intermetallic Mn₂Al₅Cd₇ (No. 5) / PBEsol / net spin moment: 0.25 μ_B/atom
RbK2OsO4 (I-4m2), (100) surface, 12.7 Å film / HSE06 / net spin moment: 0.12 μ_B/atom
PrAsTe (No. 62) / MGGAC / net spin moment: 0.67 μ_B/atom
intermetallic FeNi₆ (No. 148) / GAM / net spin moment: 0.97 μ_B/atom
Cs2LiFeCl6 (Fm-3m), (110) surface, 7.1 Å film / HSE12s (remark: not the ground state) / net spin moment: 0.50 μ_B/atom
RbGdO₂ (rubidium gadolinium oxide) (No. 166), (11-20) face, 3.5 Å film / HSE06 / net spin moment: 1.75 μ_B/atom
intermetallic PdNiCu(110) surface (No. 107), 3.7 Å film / vdW-DF-cx / net spin moment: 0.30 μ_B/atom
BaSr, (10-10) film, about 11 Å thick, with Eu for the outermost Ba / HSE06 / net spin moment: 1.33 μ_B/atom